amorphous InGaZnO4 (cooled at 270 K/ps), O atom (bonded to 2 In and 1 Zn at 2.05 to 2.14 Å), defect-free, quenched sample 4 | r2SCAN with semicore states (remark: such values missed their lab check; a learned potential made the glass) | quadrupole coupling C_Q of ¹⁷O: 4.67 MHz
Ce-substituted Hf₀.₅Zr₀.₅O₂ with the tetragonal P42/nmc structure and an Ce cation fraction of 12.5%, stress-free, one quasi-random Hf14Zr14Ce4O64 cell | r2SCAN+rVV10 | volume per cation site: 34.09 Å³